Simulation summary

crystal	space group	method	result
InSnSb	Cm	HSE06	DOS within ~0.4 eV of E$_F$ 0.376 states/eV per atom
HfFeCoSi	No. 93	PBEsol	DOS within ~0.4 eV of E$_F$ 0.698 states/eV per atom; spin polarisation near the Fermi level 12.55 %; highest spin moment of any atom 0.485 μ_B